DFT results

crystal & space group & system & functional & remark & isotropic ⁵¹V hyperfine coupling a [MHz] & axial ⁵¹V hyperfine coupling b (A∥ = a + 2b) [MHz] \\
\hline
anatase TiO$_2$ & - & vanadium incorporated on the Ti sublattice, charge 0, spin 1/2, about Cs symmetry, nucleus: V with 6 O at 1.77 to 2.08 Å, part of the defect and with the most spin & hybrid DFT (HSE06) & transition-metal guests' couplings missed their lab check; the orbital term is left out, and may be large & -131 & -112 \\
tetragonal SrTiO3 & I4/mcm & vanadium (V, which isn't a vacancy) on Ti's site, charge -1, spin 1, about C1 symmetry, nucleus: V with 6 O at 1.96 to 2.03 Å, part of the defect and with the most spin & DD-PBE0 on HSE06 geometries & transition-metal guests' couplings missed their lab check; some of the distortion may be the host's own; the orbital term is left out, and may be large & -118 & 47.6 \\
alpha-Al2O3 & R-3c & vanadium (V, which isn't a vacancy) on Al's site, charge +1, spin 1/2, about C1 symmetry, nucleus: V with 6 O at 1.80 to 2.00 Å, part of the defect and with the most spin & PBEsol on HSE06 geometries & transition-metal guests' couplings missed their lab check; the orbital term is left out, and may be large & -113 & -103 \\